Calculated properties

Crystal	Space group	Case	Method	Remark	Result	experiment
SrCuPbO4	I4mm	-	SevenNet-l3i5 (machine-learned potential)	-	lowest zone-centre optic mode frequency (negative when imaginary) -73.76 cm^-1	-
L10 NiFe	P4/mmm	started as Cmmm	PBEsol	-	formation energy -0.1 eV/atom	-
InBiPI	-	sheet	PBEsol	-	average in-plane Young's modulus Y_2D 46.24 N/m	-
In3N2Sb	Imm2	-	PBEsol	-	D(E) averaged from about 0.2 eV below to about 0.2 eV above E_F 0.213 states/eV per atom	-
In2Ga3Al3N8	Pm	-1.5% biaxial strain in the (001) plane, other dimensions held	PBEsol	-	strain energy per atom 7.505 meV/atom; average in-plane stress (σ_xx + σ_yy)/2 (tensile > 0) -6.681 GPa	-
Pd2Si	P63/mmc	on the lattice of Ni2Si	r²SCAN+rVV10	-	D(E) averaged from about 0.2 eV below to about 0.2 eV above E_F 0.300 states/eV per atom	-
Ge2SnSiO8	Pm	-1% biaxial strain in the (001) plane	PBEsol	-	lattice parameter along the a axis 4.402 Å; lattice constant b 2.896 Å; cell length c 9.068 Å; crystallographic density D_x 6.034 g cm⁻³; average nearest-neighbour interatomic distance 1.865 Å; shortest bond length from Ge to its first coordination sphere 1.884 Å	-
InAlSb2	P-4m2	-1% biaxial strain in the (110) plane	B3LYP	-	calculated minimum vertical band gap 1.668 eV	-
Zr2SnPtSe8	-	2D slab	revPBE	-	ionisation energy 5.5 eV	-
In3PAsSb	Imm2	+1.5% biaxial strain in the (001) plane	PBEsol+D3	-	atomic volume 29 Å^3/atom	-
Ta2NbWCo12	I4/mmm	+1.6% biaxial strain in the (001) plane, other dimensions held	PBEsol	-	D(E) averaged from about 0.4 eV below to about 0.4 eV above E_F 1.025 states/eV per atom; strain energy per atom 10.92 meV/atom; average in-plane stress (σ_xx + σ_yy)/2 (tensile > 0) 9.344 GPa	-
MgAl	R-3m	+0.5% uniaxial strain along [1-100]	PBE	-	D(E) averaged from about 0.2 eV below to about 0.2 eV above E_F 0.384 states/eV per atom; ⟨v_F⟩ 12.82 10⁵ m/s; strain energy per atom 0.119 meV/atom; uniaxial stress σ (positive in tension) 0.354 GPa	-
ordered In0.5Al0.5P	P-4m2	-	GW (G0W0@PBE)	-	calculated energy band gap 2.3 eV	In0.5Al0.5P (alloy, F-43m): smallest direct gap 2.61 eV (film, 6e+17 carriers per cm³, p-type cladding layer in laser structure, photoreflectance)
SnS	-	2D slab, +3% biaxial strain in its plane	HSE06@PBE	-	ionisation energy 4.9 eV	-
HfNbV2O8	C2/m	-	PBE	-	lattice parameter along the a axis 9.385 Å; lattice constant b 6.153 Å; cell length c 4.695 Å; crystallographic density D_x 6.141 g cm⁻³; average nearest-neighbour interatomic distance 1.990 Å; lattice parameter β (conventional cell) 90.33 °	-
Mn2AuSi	P4/mmm	-	PBE	-	net magnetic moment μ 0.0 Bohr magnetons per atom	-
NbMo2Al6	C222	-	rSCAN	-	D(E) averaged from about 0.2 eV below to about 0.2 eV above E_F 0.779 states/eV per atom	-
zinc-blende CdS	F-43m	-	GW (G0W0@PBE)	-	calculated minimum vertical band gap 2.107 eV	band gap 2.42 eV (sphalerite, 298 K)
MnFePd6	Fm-3m	-	PBEsol	-	lattice parameter along the a axis 7.690 Å; crystallographic density D_x 10.95 g cm⁻³; average nearest-neighbour interatomic distance 2.719 Å; shortest bond length from Pd to its first coordination sphere 2.719 Å; longest Pd–X distance (X = first-shell neighbor) 2.719 Å	-
FeCoPt2	I-4m2	-	AM05	-	net magnetic moment μ 1.4 Bohr magnetons per atom	-
CaZrPd2Pb	Cmmm	at 3 GPa	revPBE	-	D(E) averaged from about 0.2 eV below to about 0.2 eV above E_F 0.506 states/eV per atom	-
Ge2SiC	P-6m2	-	rev-vdW-DF2	-	atomic volume 20 Å^3/atom	-
NbMo3C2N2	P3m1	-	PET-MAD-S 1.6 (machine-learned potential)	-	lowest zone-centre optic mode frequency (negative when imaginary) 103.6 cm^-1	-
YGa3	Pm-3m	on the lattice of YAl3	r²SCAN	doubtful	⟨v_F⟩ 6.958 10⁵ m/s	-
HfNbN2	P-6m2	-	MACE-MPA-0 (machine-learned potential)	-	Voigt–Reuss–Hill shear modulus 149.3 GPa; Young's modulus E in the Hill approximation 384.4 GPa; elastic tensor component C11 531.1 GPa; elastic tensor component C12 177.3 GPa; elastic tensor component C13 153.3 GPa; elastic tensor component C33 689.8 GPa	-
ordered W0.875Mo0.125	Pm-3	-	GFN1-xTB (tight binding)	-	atomic volume 18 Å^3/atom	-
LaIr3Si2	P6/mmm	-3% biaxial strain in the (0001) plane, other dimensions held	r²SCAN	-	strain energy per atom 48.80 meV/atom; average in-plane stress (σ_xx + σ_yy)/2 (tensile > 0) -16.57 GPa	-
Ca2ZrPbO6	P4/mmm	-	PBE	without LO-TO splitting	maximum zone-center phonon frequency (no LO-TO splitting) 783 cm^-1	-
ordered Ba0.5Sr0.5F2	P4/mmm	-	PBEsol	-	Voigt–Reuss–Hill shear modulus 29.35 GPa; Young's modulus E in the Hill approximation 76.78 GPa; elastic tensor component C11 103.8 GPa; elastic tensor component C12 46.51 GPa; elastic tensor component C13 46.65 GPa	-
alpha-B6O	-	-	r²SCAN	-	formation energy -0.8 eV/atom	-
In3AlGa2P6	P31m	+2% biaxial strain in the (0001) plane	r²SCAN+D3(BJ)	doubtful	static dielectric constant 12	-
YSc2In3N6	Cm	-	MACE-MPA-0 (machine-learned potential)	-	lowest zone-centre optic mode frequency (negative when imaginary) 84.53 cm^-1	-